r2SCAN run on WRu7 [P-6m2] finished: E_f = -0.04 eV per atom
r²SCAN+rVV10 run on tetragonal In₂Se₃ [I4₁/amd] finished: E_f = -0.67 eV per atom; vs experimental value: In2Se3 (phase not stated): formation enthalpy = -345.6 kJ/mol (298 K)
r²SCAN+rVV10 run on tetragonal La₅SiTe₄ [I4/m] finished: E_f = -1.69 eV per atom
r²SCAN+U run on monoclinic URbBr₅ [C2/c] finished: E_f = -1.74 eV per atom
r2SCAN run on tetragonal Cu₄Ba₂GeSb₃ [P4̄m2] finished: E_f = -0.50 eV per atom
r2SCAN run on monoclinic Pt₃MgSi₂ [C2/m] finished: E_f = -0.73 eV per atom
r2SCAN run on monoclinic Zr₃La₂Si₄ [P2₁/c] finished: E_f = -0.86 eV per atom
r2SCAN run on tetragonal Al₃Ni₁₂Ge [P4/mmm] finished: E_f = -0.38 eV per atom